r²SCAN run on GaN covered by a-Si0.8B0.2O1.9 (remark: a learned potential made the glass) finished: mass density of the insulator = 2.18 g/cm3, ε∞ of the gate dielectric = 2.14